Simulation summary

wet chemical oxidation of the In-Sb bond in InSb (cluster model In(OH)$_{2}$(H$_{2}$O)-SbH$_{2}$) by aqueous Br$_{2}$, 3 further explicit waters, etchant at 1 mol/L / LC-ωPBE-D3(BJ)/SMD//B3LYP-D4 (remark: this method missed its lab check; includes the metal's uptake of water; the metal may hold too few waters) / ΔG$_{RC}$ relative to isolated reactants (T = 25 °C) 30.1 kJ/mol / ΔG$_{PC}$ relative to isolated reactants (T = 25 °C) -285.8 kJ/mol
aqueous cleavage of the Si-O bond of Si(CH3)3-OSi(OH)3 (a cluster model of a silylated oxide or low-k film) by H2SO4, direct reaction with 1 M pre-associated etchant without forming an adduct, 3 extra explicit solvent waters / ωB97M-V/SMD//B3LYP-D4 (remark: this method missed its lab check) / ΔG$_{RC}$ relative to isolated reactants (T = 25 °C) 18.1 kJ/mol / free energy of activation (ΔG‡) measured from the separate reactants for replacing one Si-O bond by a new Si-O bond with 2 hydrogen transfers at 25 °C 95.0 kJ/mol / ΔG$_{PC}$ relative to isolated reactants (T = 25 °C) 24.2 kJ/mol
the aqueous cleavage of the Sn-O bond of Sn(OH)3-OIn(OH)2(H2O) (a cluster model of an oxide of In, Ga, Zn or Sn, such as IGZO or ITO) by acid hydrolysis with H3O⁺, 3 further explicit waters, etchant at 1 mol/L / PBE0-D3(BJ)/SMD//B3LYP-D4 (remark: this method missed its lab check; includes the metal's uptake of water; the metal may hold too few waters; forms with a further bridge, which can be much lower, were left out) / ΔG$_{RC}$ relative to isolated reactants (T = 25 °C) -96.3 kJ/mol / ΔG$_{PC}$ relative to isolated reactants (T = 25 °C) -69.9 kJ/mol
aqueous-phase reaction of HF, aided by H$_{3}$O⁺, with the silicon nitride model compound Si(OH)$_{3}$-N(SiH$_{3}$)$_{2}$ to break the Si–N bond, 3 additional explicit water molecules, 1 M preassociated etchant, associative pathway / r2SCAN-D4/SMD//B3LYP-D4 (remark: this method missed its lab check) / ΔG$_{RC}$ relative to isolated reactants (T = 25 °C) 22.0 kJ/mol / ΔG(separated reactants → TS1) for Si-F formation with 2 H transfers at 25 °C 56.9 kJ/mol / ΔG(INT) vs. separated reactants (adduct, 25 °C) 7.8 kJ/mol / ΔG of TS2 vs. separated reactants (Si–N cleavage, 25 °C) 16.2 kJ/mol / ΔG$_{PC}$ relative to isolated reactants (T = 25 °C) -29.0 kJ/mol
the aqueous cleavage of the Si-Si bond of Si(OH)3-SiH3 (a cluster model of silicon) by OH⁻, 3 further explicit waters, etchant at 1 mol/L, associative path / LC-ωPBE-D3(BJ)/SMD//B3LYP-D4 (remark: this method missed its lab check) / ΔG$_{RC}$ relative to isolated reactants (T = 25 °C) -8.9 kJ/mol / Gibbs free energy of the first transition state (Si-O bond formation and H transfer) relative to the separated reactants at 25 °C 40.4 kJ/mol / relative free energy ΔG of the adduct IM1 at 25 °C (separated reactants taken as zero) 21.8 kJ/mol / G(TS2) − G(separated reactants) for the Si–Si bond-breaking step at 25 °C 34.1 kJ/mol / Gibbs free energy of the second intermediate (bond cleaved, new group on the central atom) relative to the separated reactants at 25 °C -2.5 kJ/mol / Gibbs energy ΔG of transition state 3 (hydrogen transfer step) with respect to infinitely separated reactants at 25 °C 1.9 kJ/mol
hydrolytic cleavage of the gallium–phosphorus bond of the GaP model compound Ga(OH)$_{2}$(H$_{2}$O)-PH$_{2}$ by H$_{3}$O⁺ in aqueous acid, no further explicit waters, etchant at 1 mol/L, hydrolysis / ωB97M-V/C-PCM//B3LYP-D4 (remark: this method missed its lab check; includes the metal's uptake of water; the metal may hold too few waters; with so few waters the separated reactants lie too high, so the etchant seems too reactive) / ΔG$_{RC}$ relative to isolated reactants (T = 25 °C) -79.6 kJ/mol / Gibbs energy of the first transition state relative to the separated reactants (2 H transfers, 25 °C) 0.0 kJ/mol / G$_{INT}$ − ΣG(isolated reactants) at 25 °C for the intact-bond intermediate with nothing new on the metal apart from water -68.5 kJ/mol / ΔG of TS2 vs. separated reactants (Ga–P cleavage, 25 °C) -56.3 kJ/mol / ΔG$_{PC}$ relative to isolated reactants (T = 25 °C) -57.5 kJ/mol
aqueous cleavage of the Al-N bond of Al(OH)2(H2O)-NHAl(OH)2(H2O) (a cluster model of AlN) by H2O2 (keeping its O-O bond), 3 additional explicit water molecules, 1 M etchant, pathway in which the metal first binds the incoming group / r2SCAN-D4/SMD//B3LYP-D4 (remark: this method missed its lab check; includes the metal's uptake of water; the metal may hold too few waters; forms with a further bridge, which can be much lower, were left out) / ΔG$_{RC}$ relative to isolated reactants (T = 25 °C) -15.8 kJ/mol / activation free energy from the separated reactants to the first transition state (Al–O bond formation) at 25 °C 5.3 kJ/mol / ΔG for forming the first intermediate, with the bond unbroken and a new non-water ligand on the metal, from the separate reactants at 25 °C -6.1 kJ/mol / ΔG‡ of TS2 (2 H transfers) measured from the separated reactants at 25 °C -5.3 kJ/mol / relative free energy of the bond-intact second intermediate bearing a new non-aqua ligand on the metal (25 °C, sum of isolated reactants set to zero) -4.3 kJ/mol / G(TS3, Al-N breaking + H transfer) − G(separated reactants) at 25 °C 42.3 kJ/mol
the aqueous cleavage of the Si-O bond of Si(CH3)(OH)2-OSiH3 (a cluster model of a low-k organosilicate) by HO2⁻ (keeping its O-O bond), 3 further explicit waters, etchant at 1 mol/L, associative path / ωB97M-V/C-PCM//B3LYP-D4 (remark: this method missed its lab check) / ΔG$_{RC}$ relative to isolated reactants (T = 25 °C) -15.0 kJ/mol / activation free energy from the separated reactants to the first transition state (Si–O bond formation) at 25 °C 21.7 kJ/mol / ΔG(INT) vs. separated reactants (adduct, 25 °C) 13.0 kJ/mol / ΔG of TS2 vs. separated reactants (Si–O cleavage, 25 °C) 45.8 kJ/mol / ΔG$_{PC}$ relative to isolated reactants (T = 25 °C) -2.2 kJ/mol
wet-etch step in which HF in water breaks the Si-Ge bond of the SiGe cluster model SiH$_{3}$-GeH$_{3}$, 3 added explicit waters, c(etchant) = 1 mol/L, along the associative path / r2SCAN-D4/SMD//B3LYP-D4 (remark: this method missed its lab check) / ΔG$_{RC}$ relative to isolated reactants (T = 25 °C) 29.3 kJ/mol / ΔG(separated reactants → TS1) for Si-F formation with 2 H transfers at 25 °C 73.2 kJ/mol / ΔG(INT) vs. separated reactants (adduct, 25 °C) 72.6 kJ/mol / G(TS2) − ΣG(isolated reactants) for Si–Ge bond breaking with 2 H transfers at 25 °C 82.4 kJ/mol / ΔG$_{PC}$ relative to isolated reactants (T = 25 °C) -35.6 kJ/mol
aqueous cleavage of the Ge-O bond of Ge(GeH3)3-OGeH3 (a cluster model of germanium's native oxide) by OH⁻, 3 added explicit waters, c(etchant) = 1 mol/L, along the associative path / r2SCAN-D4/SMD//B3LYP-D4 (remark: this method missed its lab check) / ΔG$_{RC}$ relative to isolated reactants (T = 25 °C) 26.8 kJ/mol / Gibbs free energy of the first transition state (Ge-O bond formation and H transfer) relative to the separated reactants at 25 °C 30.4 kJ/mol / ΔG(INT) vs. separated reactants (adduct, 25 °C) 33.9 kJ/mol / ΔG$_{PC}$ relative to isolated reactants (T = 25 °C) 8.7 kJ/mol
the aqueous cleavage of the Si-O bond of SiF3-OSi(NH2)3 (a cluster model of silicon oxynitride) by OH⁻, 3 further explicit waters, etchant at 1 mol/L, associative path / ωB97M-V/SMD//B3LYP-D4 (remark: this method missed its lab check) / ΔG$_{RC}$ relative to isolated reactants (T = 25 °C) 34.8 kJ/mol / relative free energy ΔG of the adduct IM1 at 25 °C (separated reactants taken as zero) 18.2 kJ/mol / Gibbs energy ΔG of the 2nd intermediate (addition complex) relative to the infinitely separated reactants at 25 °C -69.8 kJ/mol / G$_{rel}$ of the 3rd intermediate (adduct, T = 25 °C, zero at isolated reactants) -34.7 kJ/mol / ΔG(separated reactants → adduct Int4) at 25 °C -46.9 kJ/mol / Gibbs energy change from the separated reactants to the fifth transition state (Si–O bond rupture) at 25 °C -15.5 kJ/mol
the aqueous cleavage of the Si-Si bond of Si(SiH3)(OH)2-SiH3 (a cluster model of silicon) by F⁻ with NH4⁺, 3 further explicit waters, etchant at 1 mol/L, its parts already together, associative path / r2SCAN-D4/SMD//B3LYP-D4 (remark: this method missed its lab check) / ΔG$_{RC}$ relative to isolated reactants (T = 25 °C) 5.2 kJ/mol / activation free energy from the separated reactants to the first transition state (Si–F bond formation) at 25 °C 37.6 kJ/mol / relative free energy ΔG of the adduct IM1 at 25 °C (separated reactants taken as zero) 28.4 kJ/mol / G(TS2) − G(separated reactants) for the Si–Si bond-breaking step at 25 °C 45.2 kJ/mol / Gibbs free energy of the second intermediate (bond cleaved, new group on the central atom) relative to the separated reactants at 25 °C 24.8 kJ/mol / Gibbs energy ΔG of transition state 3 (hydrogen transfer step) with respect to infinitely separated reactants at 25 °C 21.1 kJ/mol
the aqueous oxidation of the Si-Si bond of SiH2(OH)-SiF3 (a cluster model of silicon) by HO2⁻, 3 further explicit waters, etchant at 1 mol/L, multistep oxidation / ωB97M-V/SMD//B3LYP-D4 (remark: this method missed its lab check) / ΔG$_{RC}$ relative to isolated reactants (T = 25 °C) -23.4 kJ/mol / ΔG(separated reactants → TS1) for Si-O formation with 3 H transfers at 25 °C -3.8 kJ/mol / Gibbs energy of the uncleaved intermediate referenced to infinitely separated reactants at 25 °C -63.7 kJ/mol / ΔG(isolated reactants → TS2) at 25 °C (Si-O formation, Si-Si and O-O cleavage and 3 H transfers in TS2) -26.2 kJ/mol / ΔG$_{PC}$ relative to isolated reactants (T = 25 °C) -649.4 kJ/mol
aqueous cleavage of the Ge-O bond of GeH3-OH by H2O2 (keeping its O-O bond), 3 added explicit waters, c(etchant) = 1 mol/L, along the associative path / r2SCAN-D4/SMD//B3LYP-D4 (remark: this method missed its lab check) / ΔG$_{RC}$ relative to isolated reactants (T = 25 °C) 15.1 kJ/mol / ΔG(separated reactants → TS1) for Ge-O formation with 4 H transfers at 25 °C 68.2 kJ/mol / ΔG(INT) vs. separated reactants (adduct, 25 °C) 25.4 kJ/mol / ΔG$_{PC}$ relative to isolated reactants (T = 25 °C) 17.0 kJ/mol
Si–Ge oxidation by HO$_{2}$⁻(aq) in SiGe modeled as the Si(GeH$_{3}$)$_{3}$-GeH$_{3}$ cluster, extra explicit H2O: 3, etchant: 1 mol/L, reaction type: multistep oxidation / ωB97M-V/SMD//B3LYP-D4 (remark: this method missed its lab check) / ΔG$_{RC}$ relative to isolated reactants (T = 25 °C) 16.6 kJ/mol / activation free energy from the separated reactants to the first transition state (Si–O bond formation) at 25 °C 40.2 kJ/mol / ΔG(INT) vs. separated reactants (adduct, 25 °C) 22.9 kJ/mol / free energy of the second transition state (formation of the Ge-O bond with cleavage of the Si-Ge and O-O bonds) with respect to the isolated reactants at 25 °C 71.1 kJ/mol / ΔG$_{PC}$ relative to isolated reactants (T = 25 °C) -398.5 kJ/mol
aqueous reaction Ga(OH)$_{2}$(H$_{2}$O)-OSi(OH)$_{3}$ + HCl (Ga–O cleavage, Ga silicate cluster model), pathway with the new ligand coordinating to the metal first, 3 additional explicit waters, preformed etchant complex at 1 mol/L / ωB97M-V/SMD//B3LYP-D4 (remark: this method missed its lab check; includes the metal's uptake of water; the metal may hold too few waters; forms with a further bridge, which can be much lower, were left out) / ΔG$_{RC}$ relative to isolated reactants (T = 25 °C) -29.5 kJ/mol / activation free energy from the separated reactants to the first transition state (Ga–Cl bond formation) at 25 °C -25.7 kJ/mol / ΔG for forming the first intermediate, with the bond unbroken and a new non-water ligand on the metal, from the separate reactants at 25 °C -50.5 kJ/mol / relative free energy of the bond-intact second intermediate bearing a new non-aqua ligand on the metal (25 °C, sum of isolated reactants set to zero) -25.7 kJ/mol / ΔG‡ for Ga-O bond cleavage via TS3 measured from the separated reactants at 25 °C -20.3 kJ/mol / ΔG$_{PC}$ relative to isolated reactants (T = 25 °C) -39.8 kJ/mol